r2SCAN+rVV10 run on amorphous SiO2 surface carrying 4.1 × 10¹⁴ OH/cm², band of the umbrella of CH3 bonded to N (2 modes per cell) at the reacting site after the step O-H* + O-Hf(C5H5)(NMe2)2* → (O)2Hf(C5H5)(NMe2)* + HNMe2 (earlier: HfCp(NMe2)3 binds at O-H and loses NMe2 as HNMe2), 1.5 nm² surface cell (remark: such values missed their lab check in r2SCAN+rVV10; one small patch, and a learned potential made the glass; the product may have lower forms) finished: harmonic wave number of the lowest-energy mode in the band = 1432 1/cm, upper end of the band's harmonic frequency range = 1455 1/cm
r2SCAN+rVV10 run on Si(001)-(2×1) surface terminated with hydrogen except at the reaction site, band of the antisymmetric Ge-H stretch of GeH3 bonded to Ge (2 modes per cell) at the reacting site after the step GeH4(g) → GeH3* + H* (at the two atoms of one dimer (bare Ge and bare Ge)), 2.4 nm² surface cell (remark: the product may have lower forms) finished: harmonic wave number of the lowest-energy mode in the band = 2136 1/cm, upper end of the band's harmonic frequency range = 2143 1/cm
r2SCAN+rVV10 run on β-Si3N4(0001) surface terminated with 6.0 NH2 and 6.0 NH per nm², band of the skeletal bend at C bonded to Mo and O (mixed with the skeletal bend at Mo bonded to five C and N; the higher in wavenumber of 2 such; 2 modes per cell) at the reacting site after the step Mo(CO)6 → Mo(CO)5* + CO, 1.5 nm² surface cell (remark: such values missed their lab check in r2SCAN+rVV10; the product may have lower forms) finished: harmonic wave number of the lowest-energy mode in the band = 544 1/cm, upper end of the band's harmonic frequency range = 551 1/cm
r2SCAN+rVV10 run on hydroxylated alpha-Al2O3 (0001) carrying 15.3 × 10¹⁴ bridging OH/cm², band of the bend of OH bonded to two Al (the 2nd highest in wavenumber of 4 such; 2 modes per cell) at the reacting site before the step O-H* + O-MoF5* → (O)2MoF4* + HF (earlier: MoF6 binds at O-H and loses F as HF), 1.4 nm² surface cell (remark: such values missed their lab check in r2SCAN+rVV10) finished: harmonic wave number of the lowest-energy mode in the band = 858 1/cm, upper end of the band's harmonic frequency range = 870 1/cm, ω_harm for an E-field along the surface normal = 861 1/cm, harmonic IR band position for light polarized parallel to the surface = 867 1/cm